First-principles data

We ran PBEsol on a (11-20)-oriented surface of hexagonal delafossite copper scandium oxide (4.8 Å thin film) and found that its ionization potential (IP) is 4.20 eV.